Mn2LaBSi2 [P4/mmm], B-site C, site fraction 1/4 by DFT-LDA (remark: doubtful: it includes the strain energy of another functional's geometry) → substitution energy 0.35 eV
ScBi2YO6 [P1] by GGA-PBEsol (remark: doubtful) → me* 0.83 m_0
K2AgSb [Cmcm], Zn substituting for Ag, 1 in 8 by HSE → calculated largest energy gap near the Fermi level 1.512 eV, calculated energy gap between occupied and unoccupied states 0.000 eV
PtSbSe [Pmn21] by GGA-PBEsol → θD from elastic constants 215.2 K
RuSr2H6(110) slab [Fm-3m], film thickness 10.6 Å by DFT-LDA (remark: doubtful: it includes the strain energy of another functional's geometry) → E_surf 0.82 J/m^2
TiSnSe2Te2 [P2/m], neutral Se vacancy, 24-atom cell, from the pure elements by DFT-LDA (remark: doubtful: it includes the strain energy of another functional's geometry) → formation energy E_f 0.77 eV
VTi2Si3(010) slab [Amm2], film thickness 3.7 Å by GGA-PBEsol (remark: doubtful) → net spin moment 0.01 Bohr magnetons per atom
SnCu3(0001) slab [P63/mmc], film thickness 4.2 Å by r²SCAN → mean NN distance 2.587 angstrom, height difference between the highest and lowest nuclei in the film 2.475 angstrom, closest atom–atom distance 2.525 angstrom
VTaSi [P-62m], neutral vanadium-on-Ta antisite, 27-site supercell, all Δμ = 0 relative to the elemental phases by GGA-PBEsol → formation energy E_f 0.51 eV
TaFeTe3 [P21/m], 2D slab, thickness of 2 layers by r2SCAN+D3(BJ) (remark: doubtful) → spin polarisation of the electronic states near the Fermi level -23.35 %
BiIn(11-20) slab [P-6m2], film thickness 15.4 Å by AM05 → calculated band gap 0.00 eV
NiY2Ge6 [Pm] by DFT-LDA → mean density of states in a window of roughly ±0.4 eV centred on EF 0.288 states/eV per atom
In5NP2Sb2(11-20) slab [R3m], film thickness 4.2 Å by rev-vdW-DF2 → calculated band gap 1.41 eV
Zn5Cd3Te8 [Pmm2], neutral Zn-on-Te antisite (site 2 of 6), 32-atom supercell by GGA-PBEsol (remark: doubtful) → net magnetic moment of the simulation cell (spin only) 0.250 μB, highest spin moment of any atom 0.025 μB
SrO4Cl2 [Ccce], 2D slab, thickness 1 layer by HSEsol → calculated lowest direct bandgap 4.807 eV
InCuAg2 [C2/m] by BLYP → mean density of states in a window of roughly ±0.4 eV centred on EF 0.300 states/eV per atom